Computed values

Q: What does DFT-r2SCAN give for a neutral Ba vacancy in Ba$_2$CN$_2$I$_2$ in C2/m, #12 (28-atom cell, from the pure elements)?
A: The ΔE$_f$ is 7.44 eV.

Task: estimate the r²SCAN+SOC result for neutral interstitial C in SrIr$_2$GaSn in P4/nmm, #129 (30-atom cell).
Answer: average DOS within approximately ±0.4 eV of the Fermi level 0.442 states/eV per atom

Task: estimate the revPBE0 result for LaY3O6 in R3.
Answer: theoretical max. energy gap near E$_F$ 6.581 eV and theoretical energy separation between the highest filled and lowest empty states 6.581 eV

Q: What does DFT-PBEsol give for Si on the Ge site in BaIn$_4$Ge$_2$ in P4$_2$/mnm, #136 (1 in 8)?
A: The substitutional energy is 0.40 eV.

Task: estimate the HISS result for NbPdSi in Pnma, #62.
Answer: theoretical electronic band gap 0.00 eV

Task: estimate the AM05 result for a neutral Na antisite on the Cd site in Na$_6$CdGe$_2$ in C2/m, #12 (36-atom cell, from the pure elements) (remark: doubtful: it includes the strain energy of another functional's geometry).
Answer: ΔE$_f$ 0.65 eV

Task: estimate the HISS result for the (110) surface of AuBiO2 in P21/m (9.2 Å film).
Answer: electron affinity (EA) 4.00 eV

Q: What does DFT-r2SCAN give for MnNi$_3$Te$_2$Se$_2$ in Cmm2, #35?
A: The average DOS within approximately ±0.4 eV of the Fermi level is 0.621 states/eV per atom.

Task: estimate the SevenNet-l3i5 (machine-learned potential) result for TaV$_3$Mo$_2$Os$_2$ in Pn$\bar{3}$m, #224.
Answer: Hill-averaged shear modulus G$_H$ 53.30 GPa, Hill Young's modulus E$_H$ 149.1 GPa, highest zone-center phonon frequency of the computed cell 241.7 cm^-1, E$_{mix}$ (ref. Ta$_2$MoOs and V$_2$MoOs, both Fm$\bar{3}$m) 10.83 meV/atom, Poisson's ratio (Voigt–Reuss–Hill average) 0.399 and aggregate compressional wave velocity V$_P$ 4.980 km/s

Task: estimate the DFT-PBEsol result for a (110)-oriented MgMnAu$_2$ surface in P4/mmm, #123 (9.1 Å film).
Answer: mean nearest-neighbor separation 2.720 angstrom, film thickness (nucleus to nucleus) 7.006 angstrom and shortest interatomic distance 2.673 angstrom

Task: estimate the DFT-HSE06 result for a (10$\bar{1}$0)-oriented Ti$_6$N$_2$O surface in P$\bar{3}$1m, #162 (4.5 Å film).
Answer: electron work function 3.27 eV

Q: What does DFT-PBEsol give for LuLi2KSb2 in C2/m, No. 12?
A: The K$_0$ is 28 GPa.